## trigonal Ba2 O9 Sn1 Sr1 Zr2 [P-3m1, #164]
AM05 results
remark: doubtful: it includes the strain energy of another functional's geometry
E_f: -3.01 eV/atom